{"compound": "Si-C bond breaking by aqueous F⁻ etchant on SiC or SiCO (both represented by the SiF₃-CH₂CH₂SiH₃ cluster)", "system": "1 M etchant, 3 more waters treated explicitly, associative channel", "method": "ωB97M-V/SMD//B3LYP-D4", "remark": "this method missed its lab check", "Gibbs energy of activation at 25 °C taken as the largest increase from the reactants or any preceding minimum on or off the reaction path [kJ mol⁻¹]": 123.7, "per-bond log10 TST rate (rate in s⁻¹) for 1 M etchant at T = 25 °C": -8.9, "log_10 of the second-order transition-state theory rate constant per bond in M⁻¹ s⁻¹ (25 °C, dilute limit)": -8.2}
{"compound": "aqueous Si-Si bond cleavage of SiF₂-Si by HF plus H₃O⁺, ten-atom silicon cage capped with H, edge site, as on the (100) face (cluster model)", "system": "3 more waters included explicitly, 1 mol dm⁻³ etchant with its components already associated, proceeds associatively", "method": "PBE0-D3(BJ)/SMD//B3LYP-D4", "remark": "this method missed its lab check; B3LYP-D4 and ωB97M-V disagree, so the saddle may be misplaced", "ΔG‡ at 25 °C (maximum rise in G from the reactants or any prior minimum) [kJ mol⁻¹]": 105.2, "common logarithm of the transition-state theory (TST) rate per bond per second with 1 molar pre-associated etchant at 25 °C": -5.6}
{"compound": "the aqueous cleavage of the Ge-O bond of GeF3-OSi(OH)3 (a cluster model of a silicate of Ge) by HF2⁻", "system": "3 further explicit waters, etchant at 1 mol/L, associative path", "method": "PBE0-D3(BJ)/SMD//B3LYP-D4", "remark": "this method missed its lab check", "ΔG‡ at 25 °C (maximum rise in G from the reactants or any prior minimum) [kJ mol⁻¹]": 33.5, "per-bond log10 TST rate (rate in s⁻¹) for 1 M etchant at T = 25 °C": 6.9}
{"compound": "Si-O acid hydrolysis of Si(OH)₃-OH by H₃O⁺(aq)", "system": "1 M etchant, 4 more waters treated explicitly, associative channel", "method": "LC-ωPBE-D3(BJ)/SMD//B3LYP-D4", "remark": "this method missed its lab check; probably too high, as the hydronium must stay beside the bond", "ΔG‡ at 25 °C (maximum rise in G from the reactants or any prior minimum) [kJ mol⁻¹]": 70.2, "per-bond log10 TST rate (rate in s⁻¹) for 1 M etchant at T = 25 °C": 0.5}
{"compound": "Sc–N bond scission in ScCl₂(H₂O)-NHSc(OH)₂(H₂O), a molecular model of ScN, via acidic hydrolysis with H₃O⁺ in water", "system": "hydrolysis in 1 M etchant with 3 extra explicit solvent waters", "method": "LC-ωPBE-D3(BJ)/SMD//B3LYP-D4", "remark": "this method missed its lab check; the metal has fewer neighbors than in many solids, so may react far more easily than its film; the metal may hold too few waters; ωB97M-V's barriers on metals are below measured ones; forms with a further bridge, which can be much lower, were left out", "ΔG‡ at 25 °C (maximum rise in G from the reactants or any prior minimum) [kJ mol⁻¹]": 66.3, "per-bond log10 TST rate (rate in s⁻¹) for 1 M etchant at T = 25 °C": 1.2}
{"compound": "Si-Cl hydrolysis of Si(SiH₃)₃-Cl by H2O (halogen-etched Si cluster model, aqueous)", "system": "microsolvated with 1 extra H2O, in neat H2O, adduct-free direct route", "method": "PBE0-D3(BJ)/SMD//B3LYP-D4", "remark": "this method missed its lab check; rough, as its top isn't a saddle; a lower path may exist", "ΔG‡ at 25 °C (maximum rise in G from the reactants or any prior minimum) [kJ mol⁻¹]": 88.4, "per-bond log10 TST rate (rate in s⁻¹) in water alone at T = 25 °C": -2.7}
{"compound": "oxidation of the Si-Si bond in the SiF₃-Si(GeH₃)₃ cluster (a model for SiGe) by CH3C(O)OOH in aqueous medium", "system": "with 3 more explicit water molecules and 1 mol dm⁻³ etchant, oxidation in more than one step, not the most favourable route found", "method": "r²SCAN-D4/SMD//B3LYP-D4", "remark": "this method missed its lab check", "ΔG‡ at 25 °C (maximum rise in G from the reactants or any prior minimum) [kJ mol⁻¹]": 45.7}
{"compound": "aqueous reaction SiF₃-NHSiF₃ + F⁻ (Si–N cleavage, SiN_x cluster model)", "system": "1 M etchant, 3 more waters treated explicitly, associative channel", "method": "ωB97M-V/SMD//B3LYP-D4", "remark": "this method missed its lab check; ωB97M-V's Si-N barriers are far below those from measured etch rates", "ΔG‡ at 25 °C (maximum rise in G from the reactants or any prior minimum) [kJ mol⁻¹]": 57.0, "per-bond log10 TST rate (rate in s⁻¹) for 1 M etchant at T = 25 °C": 2.8}